Computed values

Task: estimate the r²SCAN on HSE06 geometries result for La on Zr's site next to Ti on Zr's site in monoclinic ZrO2 (P21/c) (charge 0, spin 1/2, about C1 symmetry, nucleus: Zr with 7 O at 2.02 to 2.36 Å, 2.18 Å from the atom with the most spin) (remark: a lower, rearranged state exists; the isotropic part is numerically unsure by about 3 MHz; the isotropic part lacks core polarization; in a test radical the isotropic part was over 25% off the all-electron value).
Answer: isotropic ⁹¹Zr hyperfine coupling a 11.1 MHz